DFT results

## Ga4Al2P3As3 (space group P-4m2), +4.5% axial strain in the [100] direction
GGA-PBEsol results
calculated min. direct gap: 0.884 eV

## SrCa4CdSe6 (space group C2/m)
optB88-vdW results
remark: doubtful: it includes the strain energy of another functional's geometry
E_mix (ref. SrCa5Se6 and SrCd5Se6, both C2/m): 15.27 meV per atom

## NaSe (space group Immm)
GGA-PBEsol results
formation energy per atom: -0.76 eV atom⁻¹
experiment: NaSe (P-62m): formation enthalpy = -46.4 kcal/mol (298 K)

## Pt5Sn2 (space group P4/mmm)
DFT-LDA results
remark: doubtful: it includes the strain energy of another functional's geometry
formation energy per atom: -0.36 eV atom⁻¹

## InGaSb (space group P6_3/mmc)
rev-vdW-DF2 results
cell volume per atom: 25.7 Å³/atom

## Ca2CuGa (space group Fm-3m)
GGA-PBEsol results
remark: without LO-TO splitting
highest-frequency Γ mode without LO–TO splitting: 204 cm^-1

## Hg3BeSe2Te2 (space group Pmm2)
GGA-PBEsol results
B0: 49 GPa

## SrIn2I4 (space group C2/m), at 4 GPa
GGA-PBEsol results
cell volume per atom: 32.1 Å³/atom

## anti-Ruddlesden–Popper Ca4As2O (space group I4/mmm)
PET-OMAD-S (machine-learned potential) results
cell volume per atom: 22.1 Å³/atom

## AuSn2 (space group C2/c)
WC results
N(E) within ~0.2 eV of EF: 0.415 states/eV per atom

## Mg3Hf2TiIr3Al3 (space group Imm2), ε_biax = +1.5% in the (001) plane, all other strains zero
DD-PBE0 results
calculated min. direct gap: 1.440 eV

## K6O2Te (space group P-31m)
HSE06 hybrid DFT results
calculated min. direct gap: 2.034 eV